Calculated properties

CGeSn₂(100) surface (Pmn2₁), 5.8 Å thick
functional: PBEsol
E_surf: 0.96 J/m2

ZrSiO4 (I-4m2), (100) surface, 5.6 Å film
functional: PBE
E_surf: 0.60 J/m2

NiPtSi₂(010) surface (Pmc2₁), 17.3 Å thick
functional: MACE-MPA-0 (machine-learned potential)
E_surf: 1.78 J/m2

CoPdSi₂(100) surface (P2₁), 4.6 Å thick
functional: PBE
E_surf: 0.93 J/m2

AlN (aluminium nitride), (101̄0) surface plane, 21.4 Å thick
functional: PBE+D3(BJ)
remark: doubtful: it includes the strain energy of another functional's geometry
E_surf: 2.67 J/m2

Al3Ni (Pm-3m), (111) surface, 8.9 Å film
functional: PBE
E_surf: 0.66 J/m2

PdAu2 (I4/mmm), (001) surface, 12.1 Å film
functional: EAM (force field)
E_surf: 1.11 J/m2

titanium(IV) oxide-II(001) surface (Pbcn), 4.9 Å thick
functional: SevenNet-0 (machine-learned potential)
E_surf: 0.74 J/m2
experiment: TiO2 (rutile, P42/mnm): mean surface energy 2.2 J/m² (surface enthalpy)

ordered PbSe₀.₅Te₀.₅(112̄0) surface (R3̄m), 8.9 Å thick
functional: PBEsol
E_surf: 0.34 J/m2

Ruddlesden-Popper dibarium stannate(001) surface, 13.2 Å thick
functional: rigid-ion Morse (force field)
E_surf: 0.62 J/m2

In2AlP3 (Imm2), (100) surface, 8.1 Å film
functional: PBEsol
E_surf: 0.77 J/m2

ordered In₀.₆Al₀.₄P₀.₄As₀.₆(010) surface (Cm), 8.3 Å thick
functional: SevenNet-l3i5 (machine-learned potential)
E_surf: 0.59 J/m2